At the HSE06 hybrid DFT level, Y3Au5 (P-62m, no. 189) shows a ΔHf of -0.85 eV per atom.
At the AM05 level, Cd3SnSe4 (I-42m) (remark: doubtful: it includes the strain energy of another functional's geometry) shows a ΔHf of -0.47 eV per atom.
At the r2SCAN meta-GGA level, Cd5PbS6 (C2/m, no. 12) shows a ΔHf of -0.73 eV per atom.
At the PET-MAD-S 1.6 (machine-learned potential) level, Fr4Zn2Cd2SbAs3 (Imm2) shows a ΔHf of -0.45 eV per atom.
According to r2SCAN+SOC, HfTi2Si2 (P4/mbm, no. 127) has a ΔHf of -0.79 eV per atom.
According to HSE06 hybrid DFT, IrBiSb (P21/c, no. 14) (remark: doubtful: it includes the strain energy of another functional's geometry) has a ΔHf of -0.36 eV per atom.
At the SCAN level, PbTe (P63/mmc) shows a ΔHf of -0.37 eV per atom. Experiment gives PbTe (cubic, Fm-3m) a formation enthalpy of -70.8 kJ/mol.
At the DFT (PBEsol) level, FeAuZn (P4/nmm) shows a ΔHf of -0.05 eV per atom.
At the WC level, CaY2As2 (P4/mbm, no. 127) (remark: doubtful: it includes the strain energy of another functional's geometry) shows a ΔHf of -1.21 eV per atom.
At the DFT-LDA level, Hf3ZrNi4Ga2Bi2 (C2, no. 5) (remark: doubtful: it includes the strain energy of another functional's geometry) shows a ΔHf of -0.52 eV per atom.
At the HSE06 hybrid DFT level, TiVInC (P63mc, no. 186) (remark: doubtful: it includes the strain energy of another functional's geometry) shows a ΔHf of -0.64 eV per atom.
According to r2SCAN meta-GGA, BaTiNiAs2 (I-4m2, no. 119) has a ΔHf of -1.05 eV per atom.